First-principles data

## intermetallic Sc₃Ni₂Al in Fd-3m, no. 227
r2SCAN meta-GGA results
Ni quadrupolar coupling magnitude: 2.88 MHz
highest pure quadrupole resonance frequency of nickel: 1.44 MHz
EFG V_zz (Al): -1.61 ×10²¹ V/m²
asymmetry parameter η of the Al EFG tensor: 0.00
Al quadrupolar coupling magnitude: 5.69 MHz
highest pure quadrupole resonance frequency of aluminum: 1.71 MHz

## CeBi₂O₄Te in P4/mmm, no. 123
r²SCAN+U results
O quadrupolar coupling magnitude: 2.49 MHz
highest pure quadrupole resonance frequency of oxygen: 0.660 MHz

## ZrMnRh4Zn2 in P4/mmm
r2SCAN meta-GGA results
Mn quadrupolar coupling magnitude: 3.90 MHz
highest pure quadrupole resonance frequency of manganese: 1.05 MHz
EFG V_zz (Rh): -2.30 ×10²¹ V/m²
asymmetry parameter η of the Rh EFG tensor: 0.58

## intermetallic LaPd₄Cu₂Al in R-3m, no. 166
r2SCAN meta-GGA results
Cu quadrupolar coupling magnitude: 12.4 MHz
highest pure quadrupole resonance frequency of copper: 6.18 MHz
EFG V_zz (Al): -0.30 ×10²¹ V/m²
asymmetry parameter η of the Al EFG tensor: 0.00
Al quadrupolar coupling magnitude: 1.07 MHz
highest pure quadrupole resonance frequency of aluminum: 0.322 MHz